Computed values

At the PBEsol on HSE06 geometries level, a defect pair of Sc incorporated on the Hf sublattice and Y incorporated on the Hf sublattice (ScHf–YHf) in monoclinic hafnium oxide (P2₁/c) (charge -1, spin 1/2, about C1 symmetry, nucleus: Sc with 7 O at 2.06 to 2.26 Å, part of the defect, 2.15 Å from the atom with the most spin) (remark: not checked against measurements; this charge is never the stable one) shows a ⁴⁵Sc quadrupolar coupling constant CQ of 5.73 MHz.